Computed values

According to ωB97X-D3(BJ), gaseous [(TaCl5)2]⁻ (doublet, anion of: tantalum pentachloride dimer) has a Hirshfeld q$_{min}$(Ta) of 0.35 e, a highest net charge on an individual tantalum atom from Hirshfeld population analysis of 0.54 e, a Hirshfeld q$_{min}$(Cl) of -0.27 e, a highest net charge on an individual chlorine atom from Hirshfeld population analysis of -0.10 e, a minimum Ta atomic spin population (Hirshfeld) of 0.01 and a highest Hirshfeld spin population among the tantalum atoms of 0.76.